| compound | symmetry | case | functional | remark | result |
|---|---|---|---|---|---|
| Ga4P3N | P-43m, #215 | - | PBE | - | density of states within about 0.4 eV of the Fermi level 0.041 states/eV per atom; energy of mixing from GaN and GaP in the F-43m structure 149.9 meV/atom |
| AgCuIn4 | I422, #97 | Li_Cu, 1 in every 4 substituted | PBE | - | density of states within about 0.4 eV of the Fermi level 0.365 states/eV per atom |
| Mg4PbP2As2 | P4/mmm | neutral Pb-on-As antisite (8-fold site), 36-atom cell | PBEsol | doubtful | density of states within about 0.4 eV of the Fermi level 0.478 states/eV per atom |
| Fe3InC | Pm-3m, #221 | - | RPBE | - | density of states within about 0.4 eV of the Fermi level 0.942 states/eV per atom; spin polarisation near the Fermi level -31.03 %; largest spin moment on one atom 1.271 μB |
| LiRh2As | Fm-3m | Pt substituting for Rh, 1 in 16 | PBEsol | - | density of states within about 0.4 eV of the Fermi level 0.606 states/eV per atom |
| TiHf2NbO8 | Pmmm, #47 | - | LDA | - | density of states within about 0.4 eV of the Fermi level 0.314 states/eV per atom |
| Hf3TiN4 | Pm-3m, #221 | Nb_Ti, 1 in every 4 substituted | WC | - | density of states within about 0.4 eV of the Fermi level 0.360 states/eV per atom |
| Ti2PtNiSi4 | Pm | - | PBE | - | density of states within about 0.4 eV of the Fermi level 0.441 states/eV per atom |
| Ba2SbVO6 | Pm, #6 | - | revPBE | - | density of states within about 0.4 eV of the Fermi level 0.153 states/eV per atom; spin polarisation near the Fermi level 66.77 %; largest spin moment on one atom 0.674 μB |
| Li2ZnSi3 | Cm, #8 | - | PBE+D3 | - | density of states within about 0.4 eV of the Fermi level 0.164 states/eV per atom |
| alpha-W | - | - | LDA | - | density of states within about 0.4 eV of the Fermi level 0.490 states/eV per atom |
| MnFe2Pd4Ni5 | Pmm2 | Co substituting for Ni (next to 4 Fe, 4 Ni and 4 Pd), 20% Co | r2SCAN | - | density of states within about 0.4 eV of the Fermi level 0.572 states/eV per atom; spin polarisation near the Fermi level -52.21 %; net spin moment of the cell 16.05 μB; largest spin moment on one atom 3.746 μB |
| beta-tin Si (001) surface | I41/amd, #141 | slab thickness = 6.6 Å | BLYP | - | density of states within about 0.4 eV of the Fermi level 0.407 states/eV per atom |
| LiZrNbCu | Pmm2, #25 | - | PBE | - | density of states within about 0.4 eV of the Fermi level 0.840 states/eV per atom |
| TiS2 | P-3m1, #164 | neutral V_Ti, calculated in a cell of 27 atoms | PBE+D3(BJ) | - | density of states within about 0.4 eV of the Fermi level 0.367 states/eV per atom |
| SiC | Pm | B substituting for C (site 2 of 6), 1 in 12 | GFN1-xTB (tight binding) | - | density of states within about 0.4 eV of the Fermi level 0.046 states/eV per atom |